Calculated properties

PET-OMat-S (machine-learned potential) gives Al₄CoRu₂ (space group R3̄m, #166) (remark: without LO-TO splitting) an ω_max(Γ) of 340 cm-1.

MACE-MPA-0+D3(BJ) (machine-learned potential) gives Li2InBS4 (space group I-4) a C44 of 34.57 GPa, an isotropic Poisson ratio (VRH) of 0.320, a vL (polycrystal) of 5.387 km s⁻¹, a shear sound speed (polycrystalline) of 2.775 km s⁻¹ and an elastic-constant Debye temperature TD of 350.6 K.